{"formula": "Lu2Ir2Ga", "sg": "Immm", "xc": "r2SCAN+rVV10", "formation energy [eV/atom]": -0.97}
{"formula": "LaThBeSi3", "sg": "Fmmm", "xc": "r2SCAN+rVV10", "computed E_g [eV]": 0.00}
{"formula": "Zr2BrCl", "sg": "R3m", "case": "temperature: 900", "xc": "scattering in proportion to the density of states in r2SCAN with spin-orbit coupling", "thermopower of the undoped material at 900 K with DOS-proportional scattering [uV/K]": 73}
{"formula": "PdIBr", "sg": "P2_1", "xc": "HSE06+D3", "computed E_g [eV]": 1.14}
{"formula": "Hg2Sb4O5Br4", "sg": "C2/c", "xc": "r2SCAN with independent particles and HSE06's gap, where absorption reaches 1 per μm", "remark": "by direct transitions alone, 0.27 eV above the indirect gap", "photon energy at which the absorption coefficient reaches 1 μm⁻¹ [eV]": 3.21}
{"formula": "Zr3SiC2", "sg": "P6_3/mmc", "xc": "r²SCAN", "formation energy [eV/atom]": -0.92}
{"formula": "LiScO2", "sg": "I4_1/amd", "xc": "HSE", "computed E_g [eV]": 5.82}
{"formula": "YRuP", "sg": "P4/nmm", "xc": "GGA-PBEsol", "formation energy [eV/atom]": -1.08}
{"formula": "Rb2RhCl4F", "sg": "P4/mmm", "xc": "HSE", "computed E_g [eV]": 2.17}
{"formula": "ZnCN2", "sg": "I-4m2", "xc": "r²SCAN", "net magnetic moment μ [μB per atom]": 0.00}
{"formula": "Hg3RhSe2F5", "sg": "Cm", "xc": "r2SCAN+D4", "ρ [g/cm³]": 7.13, "energy above the convex hull of competing phases [meV/atom]": 49}
{"formula": "TaMoRe2", "sg": "Fm-3m", "xc": "time-dependent LDA", "position of the main maximum of −Im(1/ε) in TD-DFT [eV]": 25.5}
{"formula": "SrAcTl2", "sg": "Amm2", "xc": "r²SCAN", "ρ [g/cm³]": 8.26, "atomisation energy per atom [eV/atom]": 2.87, "D(E_F) [per eV per atom]": 0.67}
{"formula": "LiAg3Te2", "sg": "Pc", "xc": "r²SCAN", "formation energy [eV/atom]": -0.32}
{"formula": "α-NaVO3", "xc": "r²SCAN", "ρ [g/cm³]": 2.93, "energy above the convex hull of competing phases [meV/atom]": -63, "atomisation energy per atom [eV/atom]": 5.36, "experiment": "density 2.91 g/cm³ (α, monoclinic, single crystal, directly measured)"}
{"formula": "Sc2GaS2", "sg": "P4/nmm", "xc": "a learned potential, which relaxed it where DFT didn't", "relaxed volume (MLIP only) [Å³ per atom]": 18.38, "formation energy after relaxation with a machine-learned potential only [eV/atom]": -1.619, "energy above hull after MLIP-only relaxation [meV/atom]": 123}
{"formula": "SrNi2As2", "sg": "I4/mmm", "case": "wavelength: 633, thickness: 10", "xc": "PBEsol, from the optical spectrum", "plasma frequency of the conduction electrons [eV]": 4.56}
{"formula": "Tl2MnVCl6", "sg": "Fm-3m", "xc": "r2SCAN+U+rVV10", "maximum local magnetic moment [μB]": 4.45, "saturation magnetic polarisation J_s [T]": 0.38, "energy of the lowest non-ferromagnetic order relative to the ferromagnetic state [meV per magnetic atom]": 2}
{"formula": "Mg3Sn", "sg": "I4/mmm", "case": "wavelength: 180, thickness: 10", "xc": "GGA-PBE", "minimum plasma energy over polarizations [eV]": 6.06, "energy E_pl of the lowest-lying plasmon [eV]": 11.87, "L* value": 92, "width of the photon-energy interval showing hyperbolic behaviour [eV]": 0.00}
{"formula": "HfNb8C8", "sg": "P-31m", "case": "wavelength: 633, thickness: 10", "xc": "PBEsol, for the best-conducting or the mean polarisation", "remark": "above a zero of ε1 at 0.27 eV that is too damped to count", "lowest plasmon energy (best-conducting or mean polarization) [eV]": 22.17}
{"formula": "ThTeO5", "sg": "C2/c", "xc": "r²SCAN", "net magnetic moment μ [μB per atom]": 0.00}
{"formula": "AgTcO4", "sg": "Pmn21", "xc": "GGA-PBEsol", "formation energy [eV/atom]": -1.09}
{"formula": "PdP2", "sg": "I-42d", "xc": "PBEsol, quasi-harmonic to first order", "PBEsol coefficient of linear thermal expansion (CLTE) at 300 K, averaged over the three axes [ppm/°C]": 5.6, "PBEsol mean coefficient of linear thermal expansion (CLTE) between 300 and 1000 K [ppm/°C]": 6.4, "average Grüneisen parameter at 300 K (PBEsol)": 0.96}
{"formula": "Ca2TiGeO6", "sg": "R-3", "xc": "GGA-PBEsol", "volume [Å³ per atom]": 10.7}
{"formula": "Ba3HfBi5", "sg": "P6_3/mcm", "xc": "r2SCAN+rVV10", "formation energy [eV/atom]": -0.82}
{"formula": "Si3Cl4F4", "sg": "Cc", "xc": "HSE", "computed E_g [eV]": 2.91}
{"formula": "Na2Li2Cu4S5", "sg": "R-3m", "xc": "r²SCAN", "minimum plasma energy over polarizations [eV]": 0.39, "solar absorptivity of a planar surface [%]": 59, "ω_p,mid/ω_p,max (principal values)": 1}
{"formula": "NaTi2CO2", "sg": "P-3m1", "xc": "r2SCAN+rVV10", "volume [Å³ per atom]": 10.3}
{"formula": "Mg3Ga4Se6S3", "sg": "P-3m1", "xc": "r2SCAN+rVV10", "ρ [g/cm³]": 4.27, "energy above the convex hull of competing phases [meV/atom]": 10, "atomisation energy per atom [eV/atom]": 3.75}
{"formula": "Pb2InSbO6", "sg": "R3", "xc": "HSE", "net magnetic moment μ [μB per atom]": 0.00}
{"formula": "Ni2ZnGa", "sg": "Fm-3m", "xc": "r²SCAN", "volume [Å³ per atom]": 11.7}
{"formula": "SrAlSi3", "sg": "I4mm", "xc": "r2SCAN, from the optical spectrum", "plasma frequency of the conduction electrons [eV]": 6.60}